Simulation summary

With harmonic transition-state theory on rev-vdW-DF2, we obtain for the reaction Rh(MeCp)(chd)* + H* → Rh(chd)* + MeCpH* on Rh(100) (MeCpH: 1-methylcyclopentadiene, chd: 1,3-cyclohexadiene) (remark: this method missed its lab check on barriers; the path may rise further; only an estimate, as no saddle converged) a log10 of the backward rate constant in s⁻¹ (300 °C, per site at unit coverages) of -5.9.
Calculations on Si₃H₈(ad) → SiH₃SiH₂SiH₂(ad) + H(ad) on Ni/Si-terminated NiSi(111) precovered with PF₃ at 2.6 × 10¹⁴ cm⁻² (surface cell area 1.16 nm²) with harmonic transition-state theory on optB88-vdW//rev-vdW-DF2 (remark: the same calculation in rev-vdW-DF2 missed its lab check on clean surfaces' barriers) yield a log10 of the backward rate constant in s⁻¹ (300 °C, per site at unit coverages) of 0.0.
Calculations on the reaction H2O2* → 2 OH* on Mo(110) precovered with 1.7 C6H6 per nm² (1.75 nm² cell) with harmonic transition-state theory on RPBE//rev-vdW-DF2 (remark: no saddle, as the path falls straight to the products; may be too fast, as any rise to the separated fragments isn't counted; a reactant or product has no intact minimum) yield a log10 of the backward rate constant in s⁻¹ (300 °C, per site at unit coverages) of -25.8.
Calculations on the reaction SiH3CH3* → CH3* + SiH3* on Si-terminated C54-TiSi2(111) precovered with 4.4 CH3CH(CH3)O per nm² (1.36 nm² cell) with harmonic transition-state theory on RPBE//rev-vdW-DF2 (remark: the surface itself rearranges; the layer rearranges into a higher form than its reference, and a lower one may exist; an adsorbed state may be short-lived; the layer has a lower arrangement that the search missed; counts from the reactant's rearranged layer; the top may be too high, as its layer is in a higher form than the reactant's; the search may have missed a lower arrangement of the layer) yield a log10 of the backward rate constant in s⁻¹ (300 °C, per site at unit coverages) of 11.6.